DFT results

## diamond cubic Si (Fd-3m), Sn on Si's site next to interstitial H, charge 0, spin 1/2, about C3v symmetry, nucleus: Si with 1 H at 1.56 Å, 3 Si at 2.34 to 2.35 Å and 1 Sn at 2.83 Å, 2.83 Å from the atom with the most spin
PBEsol on HSE06 geometries results
remark: this charge is never the stable one; sensitive to the k-mesh; the isotropic part lacks core polarization
²⁹Si isotropic hf coupling (Axx + Ayy + Azz)/3: -15.4 MHz
²⁹Si dipolar hyperfine coupling T (A∥ = a_iso + 2T): -0.78 MHz

## alpha-quartz silicon dioxide (No. 154), Si-site Ge neighboring Si-site C, charge +1, spin 1/2, about C1 symmetry, nucleus: Si with 4 O at 1.61 to 1.62 Å, 4.17 Å from the atom with the most spin
PBEsol on HSE06 geometries results
remark: the isotropic part lacks core polarization
²⁹Si isotropic hf coupling (Axx + Ayy + Azz)/3: 1.54 MHz
²⁹Si dipolar hyperfine coupling T (A∥ = a_iso + 2T): -0.18 MHz

## beta-Si3N4 (P63/m), Ta on Si's site, charge 0, spin 1/2, about Cs symmetry, nucleus: Si with 4 N at 1.70 to 1.73 Å, 3.2 Å from the atom with the most spin
r²SCAN on HSE06 geometries results
remark: the isotropic part lacks core polarization
²⁹Si isotropic hf coupling (Axx + Ayy + Azz)/3: -29.5 MHz
²⁹Si dipolar hyperfine coupling T (A∥ = a_iso + 2T): -1.93 MHz

## 3C-carborundum, C vacancy, 3C polytype, charge +1, spin 1/2, about Cs symmetry, nucleus: Si with 4 C at 1.88 to 1.89 Å, 5.44 Å from the atom with the most spin, mean of 4 alike
HSE06 hybrid DFT results
remark: the isotropic part lacks core polarization
²⁹Si isotropic hf coupling (Axx + Ayy + Azz)/3: -9.74 MHz
²⁹Si dipolar hyperfine coupling T (A∥ = a_iso + 2T): -1.25 MHz

## sinoite (disilicon dinitride oxide), N vacancy neighboring Si-site B, charge -1, spin 1/2, about C1 symmetry, nucleus: Si with 1 O at 1.62 Å and 3 N at 1.73 to 1.74 Å, 2.91 Å from the atom with the most spin
r²SCAN on HSE06 geometries results
remark: this charge is never the stable one; the isotropic part lacks core polarization
²⁹Si isotropic hf coupling (Axx + Ayy + Azz)/3: -38.8 MHz
²⁹Si dipolar hyperfine coupling T (A∥ = a_iso + 2T): -1.92 MHz